HSE06 on r²SCAN geometries predicts that an O atom (bonded to 4 In; 3.23 Å from the defect) at an O vacancy with one H 2.9 Å away (charge -1; as H on metal; the missing O was bonded to 2 In, 1 Ga and 1 Zn; the metals nearest to the vacant site are In at 1.4 Å, Ga at 1.7 Å, In at 2.5 Å, Zn at 2.5 Å and In at 3.6 Å) in amorphous oxide with a metal composition of In:Ga:Zn = 3:1:1 (remark: such values missed their lab check; a learned potential made the glass; metals trap two of the electrons, and in HSE06 such forms are almost never as stable as charge +1) has a NQCC C_Q for ¹⁷O of 5.30 MHz.
LAK on r²SCAN geometries gives an O atom (bonded to 2 In, 1 Ga and 1 Zn; to 1 In, 1 Ga and 1 Zn without the defect; 2.19 Å from the defect) at an O vacancy (charge +2; the missing O was bonded to 2 In and 2 Zn; nearest metals In at 2.3 Å, In at 2.5 Å, Zn at 2.5 Å, Zn at 2.7 Å and Zn at 2.8 Å) in amorphous oxide with a metal composition of In:Ga:Zn = 5:1:3 (remark: such values missed their lab check; a learned potential made the glass; includes a lasting rearrangement of the glass) a NQCC C_Q for ¹⁷O of 3.16 MHz.